Task: estimate the DFT (LDA) result for ordered Ta0.25Nb0.75Se2 (P2/m).
Answer: mean density of states in a window of roughly ±0.4 eV centred on EF 0.635 states/eV per atom